First-principles data

| crystal | space group | case | theory | Ba off-centering distance d_off [Å] |
|---|---|---|---|---|
| 3C-SiC | F-43m | Ba on Si's site, charge +2, 4 unpaired electrons | r2SCAN meta-GGA | 0.00 |